DFT-PBEsol run on PtPd3Ni4 in C2/m, #12 (remark: doubtful: it relaxed to a cell whose proportions differ from the given one's by over 8%) finished: density of states N(E) averaged over approximately EF ± 0.4 eV = 1.506 states/eV per atom, spin polarization P close to the Fermi level = -49.94 %, largest atomic spin magnetic moment = 0.762 μB
DFT-PBEsol run on ZrFe4SiGe in Cmmm, #65 finished: average distance d_avg from Ge to the 6 nearest atoms = 2.362 angstrom
DFT-HSE06 run on PbSnSeTe in P2/m, #10, neutral Sn vacancy (VSn), 32-atom supercell finished: calculated maximum gap around the Fermi energy = 0.331 eV, calculated electronic gap between occupied and empty levels = 0.000 eV
DFT-PBEsol run on La3Ni2N3P2 in I4/mmm, #139, neutral N self-interstitial (N_i), 50-atom supercell finished: density of states N(E) averaged over approximately EF ± 0.4 eV = 0.325 states/eV per atom